Calculated properties

Within PBEsol+U, Zn4Te3S (P-43m) (remark: doubtful: it includes the strain energy of another functional's geometry) is found to have a formation energy referenced to the F-43m phases of ZnS and ZnTe of 42.51 meV per atom.